DFT results

GGA-PBEsol predicts that Ga5N2P3 [R3m] has a formation energy of -0.26 eV per atom.
r²SCAN predicts that Pd10CdGaAs2 [Pmmm] (+1% biaxial strain in the (100) plane) has a lattice constant a of 3.933 Å, a lattice constant b of 7.054 Å, a lattice constant c of 8.051 Å, a density of 10.38 g/cm³, a mean distance to the nearest neighbour of 2.571 Å and a shortest distance from Cd to its first shell of neighbours of 2.827 Å.